{"compound": "HCOOH(ads) → CHOH(ads) + O(ads) on Mo(321) at a CH2CHCH2 precoverage of 2.7 nm⁻²", "system": "supercell area of 1.11 nm²", "method": "optB88-vdW//rev-vdW-DF2", "remark": "the same calculation in rev-vdW-DF2 missed its lab check on clean surfaces' barriers; any barrier to entering the layer is left out", "transition-state energy relative to the gas-phase reactant [eV]": -1.51}
{"compound": "GaAs (gallium(III) arsenide)", "space_group": "F-43m", "system": "Au on Ga's site at the As core of the 30° Shockley partial, Burgers vector 1/6⟨112⟩, line along ⟨110⟩, glide plane (111), core structure: glide set, with its core atoms paired along the line, one defect per 16.0 Å of line", "method": "r2SCAN meta-GGA", "d_min(Au–X) in bulk, X = any neighboring atom, charge state -1 [angstrom]": 2.49, "net charge on the gold atom from Löwdin population analysis, for the bulk defect with total charge -1 [e]": 0.67, "Hirshfeld moment on the Au atom in the bulk crystal (q = -1) [μ_B]": 0.20}
{"compound": "substitutional Zr at the Al site 4.2 Å below the Al/Ni-terminated NiAl(110) surface", "method": "BEEF-vdW on rescaled rev-vdW-DF2 geometries", "remark": "the same calculation in rev-vdW-DF2 missed its lab check on pure metals", "substitution energy E_sub (Zr on the Al site, elemental solid reference states) [eV]": 1.06}
{"compound": "interstitial O near the a-Al2O3/a-InGaZnO4 interface", "system": "1.5 Å into the amorphous InGaZnO4 from interface 2, bonded to 1 In + 2 O at charge +2, bonded to 1 Al + 1 Ga + 1 In + 1 Zn at charge -2", "method": "HISS", "remark": "one site in one model; a metastable level in HSE06; the glass itself may hold the carrier; its depth differs with its charge; the same calculation in HSE06 missed its lab check", "Fermi level above the amorphous InGaZnO4 VBM at which charge states 0 and -1 have equal formation energy [eV]": 2.66}
{"compound": "monoclinic hafnium dioxide", "space_group": "P2_1/c", "system": "silicon incorporated on the hafnium sublattice next to carbon incorporated on the oxygen sublattice, charge -1, spin 1/2, on the O site with 4 Hf at a mean 2.20 Å, about C1 symmetry, nucleus: Si with 3 O at 1.66 to 1.74 Å and 1 C at 1.85 Å, part of the defect, 1.85 Å from the atom with the most spin", "method": "r2SCAN on HSE06 geometries", "remark": "this charge is never the stable one", "local spin population from Voronoi analysis [electrons]": 0.000}
{"compound": "conversion of HOCl and Ge(SiH3)4 to HCl and Ge(SiH3)3(OSiH3) in an aqueous medium", "system": "undissociated species, c = 1 mol/L, pure H2O as implicit solvent only", "method": "DLPNO-CCSD(T)/CBS//B3LYP-D4 plus ωB97M-V/SMD solvation", "remark": "checked against only a few measurements", "ΔG_rxn at 25 °C [kJ/mol]": -313.4}
{"compound": "a 6-layer stack of MoS2 in AbA BcB AbA BcB CaC AbA stacking", "system": "sites lettered from the bottom, anions in capitals", "method": "r2SCAN+rVV10", "remark": "not checked against measurements", "layer-layer binding energy per vdW interface [meV/Å²]": 22.18}
{"compound": "ZrSiO4 (zirconium orthosilicate)", "space_group": "I4_1/amd", "system": "phosphorus incorporated on the silicon sublattice next to phosphorus incorporated on the silicon sublattice, ground-state configuration in each charge state", "method": "DD-r2SCAN", "remark": "the pair may not be bound; not checked against measurements", "(2−/0) thermodynamic transition level above the valence band edge [eV]": 6.72, "dε(0/-2)/dP, referenced to the VBM [meV/GPa]": 23, "d(EC − ET)/dp, 0/-2 level [meV/GPa]": 4}
{"compound": "sapphire (aluminium oxide)", "system": "lithium incorporated on the aluminum sublattice, charge -1, spin 1/2, about C1 symmetry, nucleus: Al with 6 O at 1.86 to 1.95 Å, 1.92 Å from the atom with the most spin", "method": "PBEsol on HSE06 geometries", "remark": "the isotropic part lacks core polarization", "²⁷Al isotropic hyperfine coupling constant [MHz]": -13.3, "²⁷Al anisotropic hyperfine constant b (A∥ = a + 2b) [MHz]": 0.66}
{"compound": "initially bare GaN(10-10), after replacing 2 N by 3 O at 4.1 places per nm²", "system": "0.99 nm² cell", "method": "rev-vdW-DF2//r2SCAN+rVV10", "vacuum level offset between the modified and unmodified surfaces (modified minus unmodified), referenced to the bulk-like region of the slab [eV]": 1.17}
{"compound": "surface reaction HCOOH(ads) → HCO(ads) + OH(ads) on PF3-covered Rh(111) (3.0 PF3 per nm²)", "system": "supercell area of 1.01 nm²", "method": "harmonic transition-state theory on RPBE//rev-vdW-DF2", "remark": "the barrier may be too high, as the path starts above the reactants' lowest state; any barrier to entering the layer is left out", "common logarithm of the reaction probability per surface collision from the gas phase at 300 °C, layer blocking not included": -12.3}
{"compound": "(101) face of α-cristobalite SiO2 functionalized with 4.9 Si–H per nm²", "system": "recoil ejection of Si from the surface, kick along the outward normal to the Si atom, which has 4 Si-O bonds to the surface and lies 2.36 Å below the highest atom, 1.63 nm² cell at 0 K, one trajectory after a recoil of 30.41 eV, the departing fragment being the kicked atoms with any ligands that hung on them, less any that have broken away", "method": "r2SCAN molecular dynamics", "largest surface-ward force on the departing fragment [eV/Å]": 13.36, "elevation gain of the outgoing fragment where the pull-back force peaks [angstrom]": 0.54}
{"compound": "Zr(NMe2)4 adsorbed on bare wurtzite ZnO(10-10)", "system": "molecular adsorbate, areal density 0.54 nm⁻²", "method": "RPBE-D3//r2SCAN+rVV10", "remark": "not checked against measurements", "E_slab+ads − E_slab − E_ads,free [eV]": -3.85}
{"compound": "MgZn3Se4", "space_group": "P-43m", "system": "platinum incorporated on the magnesium sublattice, alloy with ordered site occupancies", "method": "r2SCAN meta-GGA", "remark": "this charge state isn't settled", "Bader charge of the Pt atom in charge state +2 [e]": 0.19, "Bader charge of the Pt atom in charge state +1 [e]": 0.19}
{"compound": "the reaction AlCl3* → AlCl2* + Cl* on Al-terminated RuAl(100) precovered with 14.9 Al per nm²", "system": "1.07 nm² cell", "method": "rev-vdW-DF2", "remark": "this method missed its lab check on clean surfaces' barriers; the layer is metastable", "forward barrier Ea,fwd, referenced to the adsorbed reactant [eV]": 0.33, "transition-state energy relative to the gas-phase reactant [eV]": -1.19}
{"compound": "BAs (F-43m) with Sn on 6.25% of the B sites (2.3×10²¹ cm⁻³)", "system": "periodic array of neutral dopants, at the undoped r2SCAN lattice, no spin-orbit coupling", "method": "LAK on r2SCAN geometries", "remark": "the same calculation in HSE06 missed its lab check", "calculated change in Eg with doping (host-like valence edge to host-like conduction edge) [eV]": -0.253}
{"compound": "wurtzite ZnO with Cd on 8.33% of the cation sites", "system": "(0001) film at +3% biaxial strain, one quasi-random Zn44Cd4O48 cell, lowest unconstrained path found for polarization reversal in 48 formula units", "method": "DFT (PBEsol)", "remark": "not checked against measurements", "transition-state energy for polarization switching, relative to the initial polar state [meV per formula unit]": 44.3}
{"compound": "amorphous In-Zn oxide (In:Zn = 5:1)", "system": "O atom (bonded to 2 In and 1 Zn; to 3 In and 1 Zn without the defect; 3.68 Å from the defect) at interstitial H (charge +1; as a hydroxyl; nearest metals Zn at 2.5 Å, Zn at 2.5 Å, In at 2.7 Å, In at 2.7 Å and In at 2.8 Å)", "method": "r2SCAN meta-GGA", "remark": "such values missed their lab check; a learned potential made the glass", "¹⁷O quadrupolar coupling constant C_Q [MHz]": -2.57, "ηQ": 0.81}
{"compound": "RhAl (rhodium aluminide)", "space_group": "Pm-3m", "system": "randomly placed Cl atoms on Rh sites, c = 11.8/100 per lattice site, or 24% relative to Rh sites only", "method": "DFT (PBEsol)", "remark": "the lattice partly rebuilt itself on relaxing; a cell changed shape, which a film might not allow; not fully relaxed", "density of states at the Fermi level [states/(eV atom)]": 0.26}
{"compound": "gaseous CoS2", "system": "name: cobalt disulfide", "method": "binary-encounter-Bethe (BEB) theory on G0W0 levels//ωB97X-D3(BJ)", "remark": "not checked against measurements; a ground state's spin is unsure", "maximum total ionisation cross section by electron impact [Å²]": 11.0, "peak position of the electron-impact ionization cross section [eV]": 68}
{"compound": "interstitial O in amorphous In-Ga-Zn oxide (In:Ga:Zn = 1:3:6)", "system": "at a site where it rests at charge 0 as a peroxide ion, with O bonded to Zn at 1.96 Å, Zn at 1.98 Å, and O bonded to Zn at 2.01 Å, Zn at 2.07 Å", "method": "r2SCAN meta-GGA", "remark": "a learned potential made the glass; not checked against measurements, and a related check on crystals missed; one site in one model; includes a lasting rearrangement of the glass", "(2−/0) thermodynamic transition level above the valence band edge [eV]": 0.57}
{"compound": "NH2/NH-terminated β-Si3N4(10-10) (4.5 NH2 nm⁻², 4.5 NH nm⁻²)", "system": "band of the bend of NH bonded to two Si (2 modes per cell) at the reacting site before the step N-H* + Hf(NMe2)4 → N-Hf(NMe2)3* + HNMe2, 1.3 nm² surface cell", "method": "r2SCAN+rVV10", "remark": "not checked against measurements", "infrared intensity per cell for polarization perpendicular to the surface [km/mol]": 0.8}
{"compound": "amorphous indium gallium zinc oxide with an atomic ratio of In:Ga:Zn = 1:4:1", "system": "In atom (bonded to 6 O; 3.61 Å from the defect) at an O vacancy with one H 3.1 Å away (charge -1; as H on metal; the missing O was bonded to 3 Ga; the metals nearest to the vacant site are Ga at 1.6 Å, Ga at 2.3 Å, Ga at 2.6 Å, Ga at 3.0 Å and Zn at 3.2 Å)", "method": "HSE06 on r2SCAN geometries", "remark": "such values missed their lab check, which had only other elements; a learned potential made the glass; it may ionize in a larger cell; metals trap two of the electrons, and in HSE06 such forms are almost never as stable as charge +1; includes a lasting rearrangement of the glass; the sign means little, as η is near 1", "C_Q(¹¹⁵In) [MHz]": -141}
{"compound": "Zr-O bond breaking by H2O2(aq), without O-O scission, in ZrO2 modeled as a Zr(OH)2F-OZr(OH)3 cluster", "system": "microsolvated by 3 extra waters, 1 mol/L etchant, metal binds the entering ligand first", "method": "ωB97M-V/SMD//B3LYP-D4", "remark": "this method missed its lab check; the metal has fewer neighbors than in many solids, so may react far more easily than its film; the metal may hold too few waters; ωB97M-V's barriers on metals are below measured ones; forms with a further bridge, which can be much lower, were left out", "gas-phase electronic contribution to the activation free energy at 25 °C [kJ/mol]": 48.3, "contribution of implicit solvation to the free energy of activation at 25 °C [kJ/mol]": 2.5, "zero-point component ΔE_ZPE of the Gibbs activation energy at 25 °C [kJ/mol]": 1.9, "thermal enthalpy component of the free energy barrier at 25 °C [kJ/mol]": -5.4, "entropy correction (-TΔS) to the Gibbs activation energy at 25 °C [kJ/mol]": 9.9}
{"compound": "Ga-Zn-O in the amorphous phase (Ga:Zn at. ratio 1:2)", "system": "Ga atom (neighbours O at 1.87, 1.90, 2.04 and 2.04 Å; H at 1.66 Å; nearest metal Zn at 2.96 Å; 1.66 Å from the defect) at interstitial H (charge -1; as H on metal; nearest metals Ga at 1.7 Å, Zn at 1.7 Å, Ga at 2.6 Å, Zn at 2.9 Å and Zn at 3.3 Å)", "method": "r2SCAN ΔSCF", "remark": "not checked against measurements; a learned potential made the glass; usually not the lowest form at this charge; without the cell's charged background, about 0.2 eV higher per unit of positive charge", "Ga 2p chemical shift in binding energy, referenced to the average of all Ga sites in the defect-free film [eV]": 0.13}
{"compound": "Ge(110) terminated with one F per outermost Ge atom", "system": "etch step (*Ge)GeF3 + Br(g) → *Ge• + GeBrF3(g) (Br• breaking the last Ge-Ge back bond; once the site has reacted with 2 F2), 1.36 nm² supercell", "method": "transition-state theory on RPBE//r2SCAN+rVV10", "remark": "r2SCAN+rVV10 missed its lab check on barriers; semilocal DFT tends to lower or remove radicals' barriers; without the halogen atom's spin-orbit coupling", "log10(rate/s⁻¹) per free site, from the gas at 1 Torr and 25 °C": -3.6, "log10(rate/s⁻¹) per free site, from the gas at 1 Torr and 250 °C": -0.3, "log10(rate/s⁻¹) per free site, from the gas at 1 Torr and 600 °C": 1.5}
{"compound": "reaction Sc(Me-amd)Cp2* → Sc(CH3NC(CH3)NCH2)Cp2* + H* on Al/Sc-terminated Al3Sc(111) precovered with 15.3 Al per nm²", "system": "2.03 nm² cell, Me-amd: N,N'-dimethylacetamidinate", "method": "RPBE//rev-vdW-DF2", "remark": "the surface itself rearranges; the layer rearranges into a higher form than its reference, and a lower one may exist; the clean surface was searched harder than the layer; only an estimate, as no saddle converged", "ΔEa,app (covered − clean), with gas-phase reference states [eV]": 0.38}
{"compound": "an extra Ir atom in amorphous SiOₓ with x = 1.75", "system": "mean over cells' lowest sites", "method": "HSE06 on r2SCAN geometries", "remark": "not checked against measurements; the glass is a bond-switching model; a charge between them is left out, as it didn't stay on the guest", "(+/3+) thermodynamic transition level above the valence band edge [eV]": 0.41}
{"compound": "cubic Y2O3", "space_group": "Ia-3", "system": "Ge on Y's site next to interstitial H, charge 0, C1 symmetry, atom: the defect's H, with 1 O and 2 Y as neighbours", "method": "r2SCAN meta-GGA", "highest local vibrational mode (LVM) frequency with only this atom allowed to move [cm-1]": 2860, "second-highest vibrational wavenumber from the single-atom partial Hessian (all other atoms frozen) [cm-1]": 880, "lowest vibrational wavenumber from the single-atom partial Hessian (all other atoms frozen) [cm-1]": 722}
{"compound": "Pd/o-HfO2/Pd stack in short circuit ((001)-oriented Pca2_1 film, (111)-oriented metal)", "system": "thickness 8 cation planes, fcc-Pd strained in plane to the ferroelectric, atomically sharp interfaces, monodomain, polarization with respect to the cubic fluorite phase", "method": "PBEsol with a finer k-mesh on r2SCAN+rVV10 geometries", "remark": "the same calculation in HSE06 missed its lab check; the electrode is strained by up to 5.3%; an electrode reconstructed", "φBp at the interface where P points from the film into the electrode [eV]": 1.34}
{"compound": "Zn and Ti co-doped wurtzite AlN (16.7% and 16.7% of cation sites, respectively)", "system": "(0001) film under +3% biaxial strain, one quasirandom Al32Zn8Ti8N48 supercell, lowest of the unconstrained polarization-reversal paths found, 48 f.u. reversed", "method": "r2SCAN+rVV10", "transition-state cell volume normalized per cation site [Å^3]": 22.49, "c/a ratio at the saddle point": 1.501, "calculated bandgap (at the transition state) [eV]": 1.0}
{"compound": "InGaZnO4 (indium gallium zinc oxide)", "system": "recoiling O atom, layered structure with Ga/Zn ordering, lattice parameters b < a < c, bonded to 1 Ga and 3 In, 182-atom cell, 0 K, knock-on direction roughly 3° off [-100], 28° away from the nearest bond direction, path passing 1.1 Å from the In atom 2.0 Å ahead, one trajectory after a 22.6 eV recoil", "method": "r2SCAN meta-GGA", "remark": "not checked against measurements; may be off, as a trajectory didn't conserve energy well; may depend on the k-points and the cell's size", "trajectory's peak potential energy above that of the defect-free crystal [eV]": 16.02}